DFT results

At the rVV10 level, a two-dimensional crystal of MoCrO6 (remark: doubtful) shows an electron affinity of 7.71 eV.
At the r2SCAN level, ordered Hf0.25Zr0.75O2 (space group Cmmm) shows a volume of 10.9 Å³/atom.
According to PET-OMat-S (machine-learned potential), W2Ti2CN (space group I-4m2) has a lowest optical phonon at the zone centre (negative if imaginary) of 79.43 cm⁻¹.
According to PBEsol, BaHfSn2O7 (space group Imma) has a calculated band gap of 2.22 eV.
At the HSE06 level, Zn2Mg2Si4P3N5 (space group P1) (+2% uniaxial strain along [100]) shows a calculated smallest direct gap of 2.885 eV.
According to PBE, ordered NiSe0.5S0.5 (space group P-6m2) (+3% uniaxial strain along [1-100]) has a lattice constant a of 3.634 Å, a lattice constant c of 5.213 Å, a density of 6.521 g/cm³, a mean distance to the nearest neighbour of 2.406 Å, a shortest distance from S to its first shell of neighbours of 2.387 Å and a longest distance from S to its first shell of neighbours of 2.495 Å.
At the LDA level, alpha-elemental tin shows a density of states within about 0.2 eV of the Fermi level of 0.059 states/eV per atom.
According to LDA, WSiC2 (space group P-4m2) has a density of states at the Fermi level of 0.683 states/eV per atom and a mean Fermi velocity of 4.064 10⁵ m/s.
At the PBE+D3(BJ) level, hafnium(IV) chloride (space group P2/c) (+1.5% biaxial strain in the (001) plane) shows a calculated band gap of 4.00 eV.
According to PBE, a two-dimensional crystal of BiSb3Se2Te4 (-0.8% uniaxial strain in its plane, at right angles to a shortest lattice vector) has an energy relative to the unstrained cell of 0.374 meV/atom and a uniaxial stress, positive in tension of -0.484 N/m.
According to HSE03, Mg3SSeTe (space group P3m1) (at 1 GPa) has a calculated band gap of 2.10 eV.
At the r²SCAN+rVV10 level, TaTiGeSi3 (space group C222) shows a formation energy of -0.45 eV/atom.
According to PET-OMat-S (machine-learned potential), CdPdMn2Sb2 (space group R3m) (remark: not the ground state) has a formation energy of 0.07 eV/atom.
At the rev-vdW-DF2 level, Ga2AsCl (space group Pmn21) shows a density of 4.701 g/cm³, a mean distance to the nearest neighbour of 2.437 Å, a lattice constant a of 4.022 Å, a lattice constant b of 8.578 Å, a lattice constant c of 5.115 Å and a mean distance from the As site to its 3 nearest neighbours of 2.501 Å.
According to PBE, MoWO6 (space group P4/mmm) (+0.5% biaxial strain in the (001) plane) has a calculated band gap of 0.20 eV.
At the PBE+rVV10L level, titanium(IV) oxide (space group Fm-3m) (on the lattice of HfO2) shows a mean electron effective mass of 0.91 m_e. Measurements on unstrained TiO2 (anatase, I41/amd) find an electron mass of 1 m_e (smallest effective mass, slightly oxygen-deficient).
At the PBEsol level, ordered InGa0.5Al0.5O3 (space group Cm) (+1% biaxial strain in the (001) plane) shows a mean electron effective mass of 0.21 m_e.
At the r2SCAN level, PtPdGe2 (space group Pmc21) shows a density of states within about 0.2 eV of the Fermi level of 0.250 states/eV per atom.
According to RPBE, D03 GaFe3 has a net magnetic moment of 1.55 μB/atom.
At the PBE level, AlNi2Co2Si7 (space group Fmm2) shows a formation energy of -0.46 eV/atom.
According to PBE0, tetragonal perovskite barium metatitanate has a calculated band gap of 4.00 eV. Experimentally, BaTiO3 (P4mm) has a band gap of 3.2 eV (tetragonal, approximate).
According to SCAN, TaWCo6 (space group P4/mmm) has a density of states within about 0.2 eV of the Fermi level of 0.425 states/eV per atom, a spin polarisation near the Fermi level of -26.61 % and a largest spin moment on one atom of 0.660 μB.
At the PBE level, Al2Ga2Sc3LuO12 (space group R3) (+2.4% uniaxial strain along [0001], other dimensions held) shows a mean distance to the nearest neighbour of 1.966 Å, a shortest distance from Al to its first shell of neighbours of 1.882 Å and a longest distance from Al to its first shell of neighbours of 2.045 Å.
According to PBE+U, Na3Li2CoO4 (space group Pmn21) has a formation energy of -1.68 eV/atom.
According to MS2, Sn2PbBaO6 (space group P4/mmm) has a calculated band gap of 1.66 eV.
According to PBE, Fe4VHf (space group P63/mmc) has a lattice constant a of 4.816 Å and a lattice constant c of 15.69 Å.
At the PBEsol level, ordered Hg0.2Mg0.8S (space group R3m) shows a formation energy of -1.16 eV/atom.
At the PBEsol level, CoO (space group P42/mmc) shows a lowest optical phonon at the zone centre (negative if imaginary) of 199.7 cm⁻¹.
According to rev-vdW-DF2, stannous telluride (space group Cmcm) (remark: doubtful) has a density of states within about 0.2 eV of the Fermi level of 0.033 states/eV per atom.
According to PET-OMAD-S (machine-learned potential), HgAl2Se4 (space group Fd-3m) has a longitudinal speed of sound in a polycrystal of 4.279 km/s, a transverse speed of sound in a polycrystal of 2.253 km/s and an elastic Debye temperature of 264.8 K.
At the PBEsol level, AlPd3 (space group Pm-3m) (on the lattice of Ni3Al) (remark: without LO-TO splitting) shows a highest zone-center phonon frequency of 429 cm-1.
According to HSE06@PBE, Zr2SrPbO6 (space group Cm) has a calculated smallest direct gap of 5.277 eV.